Calculations on Sr2Au2Zn3 in C2/m, No. 12 with r2SCAN yield a gold electric field gradient (V_zz) of 21.3 ×10²¹ V/m² and an EFG asymmetry parameter η at the Au site of 0.29. Calculations on CB electrons in As2Te2Se in R-3m, No. 166 with HSE06 with spin–orbit coupling yield a maximum S²σ/τ at 600 K for abs(S) ≥ 100 μV/K of 77 ×10¹⁰ W/(m K² s).